HfO2 (#29), titanium–hydrogen defect pair (Ti_Hf–H_i), charge +2, spin 1/2, about C1 symmetry, nucleus: Hf with 7 O at 2.11 to 2.22 Å, 2.16 Å from the atom with the most spin | r2SCAN on HSE06 geometries (remark: the electron may be partly the host's own) | Voronoi spin population of the atom: -0.007 electrons
zinc-blende InP (F-43m), Ge on P's site, charge 0, spin 1/2, about C1 symmetry, nucleus: P with 4 In at 2.55 to 2.58 Å, 4.13 Å from the atom with the most spin | r2SCAN on HSE06 geometries (remark: sensitive to the k-mesh) | Voronoi spin population of the atom: 0.042 electrons
4H-SiC, silicon-site mercury, 4H polytype, charge 0, spin 1, on the hexagonal site of Si, about Cs symmetry, nucleus: C with 4 Si at 1.88 to 1.89 Å, 2.88 Å from the atom with the most spin, mean of 2 alike | r2SCAN on HSE06 geometries | Voronoi spin population of the atom: 0.047 electrons
diamond cubic Si (Fd-3m), Au on Si's site next to Se on Si's site, charge +1, spin 1, about C3v symmetry, nucleus: Au with 3 Si at 2.40 Å and 1 Se at 2.74 Å, part of the defect and with the most spin | HSE (remark: the ground state is unsure) | Voronoi spin population of the atom: 0.374 electrons | s-projected spin magnetization within the atom's PAW sphere: -0.010 electrons | integrated p spin density inside the atomic PAW sphere: 0.180 electrons | d-orbital spin population in the atom's PAW sphere: 0.072 electrons
zinc-blende GaAs (F-43m), O on As's site next to Si on As's site, charge -1, spin 1/2, about C1 symmetry, nucleus: Ga with 4 As at 2.45 to 2.46 Å, 4.05 Å from the atom with the most spin, the lower in isotropic coupling's size of 2 such | PBEsol on HSE06 geometries (remark: this charge is never the stable one) | Voronoi spin population of the atom: 0.022 electrons
hexagonal La2O3, germanium–yttrium defect pair (Ge_La–Y_La), charge 0, spin 1/2, about Cs symmetry, nucleus: Y with 7 O at 2.24 to 2.55 Å, part of the defect, 3.41 Å from the atom with the most spin | DD-PBE0 on HSE06 geometries (remark: this charge is never the stable one) | Voronoi spin population of the atom: 0.004 electrons
m-ZrO2, hafnium–titanium defect pair (Hf_Zr–Ti_Zr), charge -1, spin 1/2, about C1 symmetry, nucleus: Hf with 7 O at 2.07 to 2.26 Å, part of the defect, 3.43 Å from the atom with the most spin | DD-PBE0 on HSE06 geometries | Voronoi spin population of the atom: 0.000 electrons
tetragonal rutile SnO2, gallium–vacancy defect pair (Ga_Sn–V_O), charge +2, spin 1/2, about Cs symmetry, nucleus: Sn with 6 O at 2.02 to 2.21 Å, 2.21 Å from the atom with the most spin | PBEsol on HSE06 geometries | Voronoi spin population of the atom: -0.005 electrons
wurtzite AlN, magnesium–silicon defect pair (Mg_Al–Si_Al), charge +1, spin 1/2, about C1 symmetry, nucleus: Si with 4 N at 1.74 to 1.79 Å, part of the defect, 3.78 Å from the atom with the most spin | DD-PBE0 on HSE06 geometries | Voronoi spin population of the atom: 0.000 electrons
HfZrO4 (Pc), Co on Hf's site, polar orthorhombic phase, Hf and Zr in alternate (001) planes, charge -3, spin 1, about C1 symmetry, nucleus: Co with 3 O at 2.02 to 2.09 Å, part of the defect and with the most spin | PBEsol on HSE06 geometries | Voronoi spin population of the atom: 1.990 electrons
zinc-blende SiGe, silicon-site iron, an ordered alloy, charge 0, spin 2, about C3v symmetry, nucleus: Si with 4 Ge at 2.38 to 2.41 Å, 3.96 Å from the atom with the most spin, mean of 6 alike | r2SCAN on HSE06 geometries (remark: a mean over unlike nuclei or directions) | Voronoi spin population of the atom: 0.030 electrons
C (#227), substitutional manganese dopant, charge 0, spin 1/2, about D2d symmetry, nucleus: Mn with 12 C at 1.76 to 2.57 Å, part of the defect and with the most spin | DD-PBE0 on HSE06 geometries | Voronoi spin population of the atom: 1.041 electrons
beta-Si3N4, silicon-site osmium, charge +1, spin 1/2, about Cs symmetry, nucleus: Si with 4 N at 1.71 to 1.73 Å, 3.02 Å from the atom with the most spin, mean of 2 alike | HSE | Voronoi spin population of the atom: 0.005 electrons | d-orbital spin population in the atom's PAW sphere: 0.002 electrons
zircon-type HfSiO4, silicon–silicon defect pair (Si_Hf–Si_Hf), charge +1, spin 1/2, about C1 symmetry, nucleus: Si with 4 O at 1.61 to 1.70 Å, 1.7 Å from the atom with the most spin | HSE | Voronoi spin population of the atom: -0.004 electrons | s-projected spin magnetization within the atom's PAW sphere: -0.004 electrons | integrated p spin density inside the atomic PAW sphere: -0.009 electrons | d-orbital spin population in the atom's PAW sphere: 0.003 electrons
cubic Y2O3 (Ia-3), Al on Y's site, charge +2, spin 1, on the Y site with 6 O at a mean 2.28 Å, about C2 symmetry, nucleus: Y with 6 O at 2.22 to 2.43 Å, 2.24 Å from the atom with the most spin, mean of 2 alike | PBEsol on HSE06 geometries | Voronoi spin population of the atom: -0.012 electrons